crystal	symmetry	system	theory	remark	result
TaWMo₂Se₈	-	nanosheet	PBEsol	doubtful	density of states N(E) averaged over approximately EF ± 0.4 eV 0.371 states/eV per atom
tetragonal CuRh₂Se₄	I4₁/amd, No. 141	-	AM05	-	density of states N(E) averaged over approximately EF ± 0.4 eV 0.457 states/eV per atom
TiTaNb2C4	P4mm	V substituting for Nb (site 2 of 2), 1 in 8	PBEsol	-	density of states N(E) averaged over approximately EF ± 0.4 eV 0.342 states/eV per atom
Mo4O2Se3Te3	Pm	-	r2SCAN	-	density of states N(E) averaged over approximately EF ± 0.4 eV 0.296 states/eV per atom
rock-salt TiN	Fm-3m, No. 225	-	LDA	-	density of states N(E) averaged over approximately EF ± 0.4 eV 0.411 states/eV per atom
orthorhombic WTe₂	Pmn2₁, No. 31	-	optB88-vdW	-	density of states N(E) averaged over approximately EF ± 0.4 eV 0.283 states/eV per atom
orthorhombic Si₅C	Imm2, No. 44	B-on-C substitution, 20% B	SCAN	-	density of states N(E) averaged over approximately EF ± 0.4 eV 0.073 states/eV per atom
cubic ScHfFe₄	F-43m, No. 216	neutral Sc on the Fe site, 24-atom cell	PBEsol	-	density of states N(E) averaged over approximately EF ± 0.4 eV 0.873 states/eV per atom; DOS spin polarization near EF 1.05 %; net spin magnetic moment per cell 18.8 μB; largest local spin magnetic moment μ_spin 1.598 μB